{"compound": "Y(BH4)3 (yttrium borohydride)", "space_group": "Fm-3c, #226", "method": "DFT (r2SCAN)", "vibrational Helmholtz free energy at 50 K [meV atom⁻¹]": 210, "vibrational Helmholtz free energy at 100 K [meV atom⁻¹]": 209, "vibrational Helmholtz free energy at 200 K [meV atom⁻¹]": 205, "vibrational Helmholtz free energy at 298 K [meV atom⁻¹]": 198, "vibrational Helmholtz free energy at 600 K [meV atom⁻¹]": 156, "vibrational Helmholtz free energy at 1000 K [meV atom⁻¹]": 66}
{"compound": "ordered MgSiAs1.5P0.5", "space_group": "C2, #5", "method": "DFT (r2SCAN)", "vibrational Helmholtz free energy at 50 K [meV atom⁻¹]": 45, "vibrational Helmholtz free energy at 100 K [meV atom⁻¹]": 43, "vibrational Helmholtz free energy at 200 K [meV atom⁻¹]": 29, "vibrational Helmholtz free energy at 298 K [meV atom⁻¹]": 6, "vibrational Helmholtz free energy at 600 K [meV atom⁻¹]": -105, "vibrational Helmholtz free energy at 1000 K [meV atom⁻¹]": -311}